According to r2SCAN ΔSCF, a Zn atom (neighbours O at 1.90, 1.96 and 1.98 Å; nearest metal Zn at 3.14 Å; 2.8 Å from the defect) at interstitial H (charge +1; as a hydroxyl; nearest metals Zn at 2.3 Å, Ga at 2.4 Å, Zn at 2.8 Å, In at 3.0 Å and Ga at 3.1 Å) in amorphous form of InGaZnO4 (remark: not checked against measurements; a learned potential made the glass; the structure isn't a minimum in HSE06; includes a lasting rearrangement of the glass; without the cell's charged background, about 0.2 eV higher per unit of positive charge) has an EB(Zn 2p) − ⟨EB(Zn 2p, defect-free film)⟩ of 0.62 eV.